Calculated properties

- hexagonal Sc2Te (P6_3/mmc): r2SCAN N(E) within ~0.2 eV of E_F 1.845 states/eV per atom, Drude plasma energy ħω_p averaged over directions 2.646 eV, unscreened plasma energy in the basal plane 2.502 eV, unscreened plasma frequency along c 2.912 eV, direction-averaged ρλ 12.64 10⁻¹⁶ Ω m², in-plane ρ_0 × λ (⊥ c) 12.95 10⁻¹⁶ Ω m²
- tetragonal Ti2TaCu (P4/mmm): PBEsol N(E) within ~0.2 eV of E_F 1.261 states/eV per atom, mean magnitude of the group velocity on the Fermi surface 3.110 10⁵ m/s, Drude plasma energy ħω_p averaged over directions 5.199 eV, unscreened plasma energy in the basal plane 5.555 eV, unscreened plasma frequency along c 4.400 eV, direction-averaged ρλ 6.900 10⁻¹⁶ Ω m²